Computed values

Formula	Symmetry	System	Method	Remark	Result
Cu₂GaBTe₄	I4̄	-	DFT-PBEsol	-	volume 23.8 Å³ per atom
VNIBr₃	P1̄	on the lattice of VNICl3	PET-MAD-S 1.6+D3(BJ) (machine-learned potential)	without LO-TO splitting	top optical phonon 1059 cm⁻¹
BaHfRhP₂	F222	-	HSE12	-	density of states within about 0.4 eV of the Fermi level 0.274 states/eV per atom
Au₂SiSe₃	Cmc2₁	-	DFT-PBEsol	without LO-TO splitting	top optical phonon 429 cm⁻¹
Mg₅PdZn	P4/mmm	-	SG4	-	energy of formation -0.19 eV per atom
ordered Al₀.₅Ga₀.₅P₀.₅As₀.₂₅Sb₀.₂₅	Pmm2	-	MN15-L	doubtful	hole mass (harmonic mean over directions) 0.359 m_e
ordered GaP₀.₁₂₅As₀.₃₇₅Sb₀.₅	R3m	-	PET-MAD-S 1.6 (machine-learned potential)	-	shear modulus (Hill average) 36.20 GPa; Young's modulus (Hill average) 89.74 GPa; elastic constant C11 109.8 GPa; elastic constant C12 33.50 GPa; elastic constant C13 26.83 GPa; elastic constant C33 123.4 GPa
SrCaSb	I4/mmm	at 2 GPa	MACE-MPA-0+D3(BJ) (machine-learned potential)	-	lowest optical phonon at the zone centre (negative if imaginary) 61.93 cm⁻¹
Li₂BaGeSe₂S₂	Fmm2	-	DFT-PBEsol	-	bulk modulus 39 GPa
sodium zinc arsenate	I4̄	+2% uniaxial strain along [100], other dimensions held	DFT-r2SCAN	-	calculated band gap 3.63 eV
vanadium(IV) sulfide	R3̄m	-	DFT (LDA)	-	calculated band gap 0.00 eV
ordered NbW₀.₅Mo₀.₅	C2/m	-	DFT (LDA)	-	volume 16.1 Å³ per atom
PtCoO₂ delafossite	-	+3% biaxial strain in the (10-10) plane	r2SCAN+SOC	-	volume 10.6 Å³ per atom
TiNbGaC	P6₃mc	-	PET-MAD-S 1.6 (machine-learned potential)	-	shear modulus (Hill average) 110.8 GPa; Young's modulus (Hill average) 269.4 GPa; elastic constant C11 284.0 GPa; elastic constant C12 78.66 GPa; elastic constant C13 99.48 GPa; elastic constant C33 302.3 GPa
ZnSnSSe	R3̄m	-	PET-MAD-S 1.6 (machine-learned potential)	-	energy of formation -0.49 eV per atom
ordered Mg₀.₅Cd₀.₅Se₀.₅Te₀.₅	R3m	at 3 GPa	PET-OMat-S (machine-learned potential)	-	volume 29.6 Å³ per atom
AgZnNO₄	I4̄	-	DFT-PBEsol	-	calculated band gap 1.33 eV
ordered InP₀.₆As₀.₂Sb₀.₂	R3m	-	DFT-r2SCAN	-	lattice constant a 4.293 Å; lattice constant c 52.77 Å; density 5.108 g/cm³; mean distance to the nearest neighbour 2.598 Å
ZnAlSiN3	P21	-	PET-MAD-S 1.6 (machine-learned potential)	-	shear modulus (Hill average) 121.8 GPa; Young's modulus (Hill average) 302.7 GPa; Poisson's ratio (Hill average) 0.243; longitudinal speed of sound in a polycrystal 9.084 km/s; transverse speed of sound in a polycrystal 5.295 km/s; elastic Debye temperature 802.4 K
ordered ZnS₀.₈Te₀.₂	P3m1	-	MACE-MPA-0 (machine-learned potential)	without LO-TO splitting	top optical phonon 312 cm⁻¹
In₄Al₂NAs₅	Pm	-	DFT-PBEsol	-	volume 23.9 Å³ per atom
K₂BiO₃F	I4mm	-	DFT-HSE06	-	energy of formation -1.49 eV per atom
MgZr₂Ir₃	P4/mmm	-	r2SCAN+D3(BJ)-ATM	-	density of states within about 0.2 eV of the Fermi level 0.461 states/eV per atom
NaKH2	R3m	-	DFT-PBEsol	without LO-TO splitting	top optical phonon 873 cm⁻¹